Calculated properties

reaction AlH3(N(CH3)3)* → AlH3* + N(CH3)3* on Mo(110) precovered with 3.6 N(CH3)2 per nm², surface cell area 1.12 nm²; harmonic transition-state theory on RPBE//rev-vdW-DF2 (remark: the layer rearranges into a higher form than its reference, and a lower one may exist; no saddle, and the path may rise further; may be too fast, as any rise to the separated fragments isn't counted); log10 of the reaction probability per collision from the gas (300 °C, if the layer doesn't block it): -5.1
the reaction HCOOH* → CHOH* + O* on Ru(0001) precovered with 0.6 cymene per nm², 1.59 nm² cell, cymene: p-cymene; harmonic transition-state theory on r²SCAN+rVV10//rev-vdW-DF2 (remark: the same calculation in rev-vdW-DF2 missed its lab check on clean surfaces' barriers; any barrier to entering the layer is left out); log10 of the reaction probability per collision from the gas (300 °C, if the layer doesn't block it): -0.4
the reaction BH3* → BH2* + H* on Ir(211) precovered with 3.7 B per nm², 1.09 nm² cell; harmonic transition-state theory on rev-vdW-DF2 (remark: this method missed its lab check on clean surfaces' barriers; no saddle was found on the path); log10 of the reaction probability per collision from the gas (300 °C): 0.0
dissociation of adsorbed RhF₆ into adsorbed RhF₅ and F on B-precovered Rh(111) (23.8 B atoms per nm²), surface cell area 1.01 nm²; harmonic transition-state theory on RPBE//rev-vdW-DF2 (remark: the layer has a lower arrangement that the search missed; the surface itself rearranges; counts from the reactant's rearranged layer; may be too fast, as any rise to the separated fragments isn't counted); log10 of the reaction probability per collision from the gas (300 °C): 0.0